DFT results

DFT-r2SCAN predicts that orthorhombic elemental tin (Cmmm, #65) has a magnetic moment of 0.00 Bohr magnetons per atom.

DFT-HSE06 gives tetragonal Cs$_5$I$_4$Br (I4/m, #87) a magnetic moment of 0.00 Bohr magnetons per atom.

r²SCAN+rVV10 predicts that monoclinic K$_2$Co(CO$_3$)$_2$ (C2/m, #12) has a magnetic moment of 0.00 Bohr magnetons per atom.

DFT-r2SCAN gives LiMg2Ag (Fm-3m) a magnetic moment of 0.00 Bohr magnetons per atom.

DFT-r2SCAN gives hexagonal Hf$_6$PtAs$_2$ (P$\bar{6}$2m, #189) a magnetic moment of 0.00 Bohr magnetons per atom.

r²SCAN0 predicts that MgSiO3 (Pna21) has a magnetic moment of 0.00 Bohr magnetons per atom.

HSEsol gives monoclinic CsLuI$_4$ (P2/c, #13) a magnetic moment of 0.00 Bohr magnetons per atom.

DFT-r2SCAN gives Gd4Ni3Ru3Ga2 (C2/m) a magnetic moment of 2.33 Bohr magnetons per atom.